{"formula": "rutile SnO2", "sg": "P42/mnm", "case": "N on O's site next to N on O's site, charge 0, spin 1, about C2h symmetry, nucleus: Sn with 6 O at 2.04 to 2.07 Å, 4.71 Å from the atom with the most spin, mean of 2 alike", "xc": "PBEsol on HSE06 geometries", "remark": "the isotropic part lacks core polarization", "a_iso(¹¹⁹Sn) [MHz]": 17.1, "anisotropic ¹¹⁹Sn hyperfine coupling constant b (A∥ = a + 2b) [MHz]": 0.28}